1. Ta3Ru8Al3Sn2 [Pm-3m], (211) surface: DFT-r2SCAN surface energy per unit area 2.7 J/m^2